Computed values

## C$_{5}$HfTa$_{3}$W [I4mm], (110) face, 6.7 Å slab
PET-OMat-S (machine-learned potential) results
surface energy: 1.10 J/m²

## Ag$_{6}$LaSr$_{2}$ [P6/mmm], (10$\bar{1}$0) face, 7.1 Å slab
PBEsol results
surface energy: 0.84 J/m²

## Ag2CrGaF8 [Cmmm], (010) surface, 3.8 Å film
LDA results
remark: doubtful: it includes the strain energy of another functional's geometry
surface energy: 0.19 J/m²

## N$_{2}$OTaY [Pnma], (100) face, 11.4 Å slab
SevenNet-l3i5 (machine-learned potential) results
surface energy: 1.30 J/m²

## CaZn2GaAl [I-4m2], (100) surface, 6.1 Å film
r2SCAN+SOC results
remark: doubtful: it includes the strain energy of another functional's geometry
surface energy: 1.09 J/m²

## Ag$_{2}$SSe$_{2}$Sn [Cmc2$_{1}$], (010) face, 10.9 Å slab
r2SCAN+rVV10 results
surface energy: 0.37 J/m²

## Ta5Pt [C2/m], (100) surface, 4.8 Å film
MACE-MPA-0 (machine-learned potential) results
surface energy: 2.94 J/m²

## AuGa$_{6}$Ru$_{5}$ [Immm], (001) face, 12.7 Å slab
PBEsol results
surface energy: 1.96 J/m²